Computed values

TiSi6C7 (Imm2), Ge substituting for Si (site 1 of 3), 3.33% Ge
functional: HSE06
length of lattice vector a: 3.107 Å
lattice parameter b: 21.95 Å
c-axis length: 4.399 Å
mean dopant-site bond length (CN = 4): 1.959 Å
volume change per atom: 0.516 %

intermetallic LaTi2Zn9 (R-3m), Zr substituting for Ti (Zr_Ti), 12.5% Zr
functional: r2SCAN
length of lattice vector a: 5.211 Å
c-axis length: 25.00 Å
mean dopant-site bond length (CN = 15): 3.038 Å
volume change per atom: 0.713 %

Zr2Ti2C3N (R-3m)
functional: r2SCAN
length of lattice vector a: 3.190 Å
c-axis length: 31.24 Å
volumetric mass density: 5.939 g/cm³
avg. NN distance rNN: 2.226 Å
shortest interatomic distance: 2.176 Å

Al2Se3 (P3m1)
functional: r2SCAN+D3(BJ)
length of lattice vector a: 3.745 Å
c-axis length: 9.402 Å
volumetric mass density: 4.229 g/cm³
avg. NN distance rNN: 2.408 Å
mean interlayer spacing ⟨d⟩: 9.402 Å
measured: Al2Se3 (wurtzite, P63mc): density 3.9 g/cm³

Ga2AlAs3 (gallium aluminum arsenide) (C2)
functional: HSE06
length of lattice vector a: 12.71 Å
lattice parameter b: 5.683 Å
c-axis length: 8.038 Å
volumetric mass density: 4.718 g/cm³
avg. NN distance rNN: 2.459 Å
β (conventional cell): 108.4 °

indium monophosphide
functional: PBEsol
length of lattice vector a: 5.878 Å
measured: a = 5.869 Å (cubic)

UFe5Si3 (uranium iron silicide) (P4/mmm), As substituting for Si (As_Si) (8-fold site), 1 in 12
functional: PBEsol
remark: doubtful
length of lattice vector a: 3.877 Å
c-axis length: 7.478 Å
mean dopant-site bond length (CN = 8): 2.395 Å
volume change per atom: 0.565 %

ZrTi4N2 (zirconium titanium nitride) (R-3m), Fe substituting for Ti (Fe_Ti) (site 2 of 2), 1 in 16
functional: r2SCAN
length of lattice vector a: 2.999 Å
c-axis length: 37.20 Å
mean dopant-site bond length (CN = 3): 2.095 Å
volume change per atom: -0.755 %